Calculated properties

When a free-standing 2D crystal of GeMgO4Sn2 is calculated with DFT (r2SCAN) (remark: doubtful: the cell and its end members may not have kept one structure), the mixing energy relative to isostructural MgSn3O4 and MgGe3O4 sheets is 7.550 meV atom⁻¹.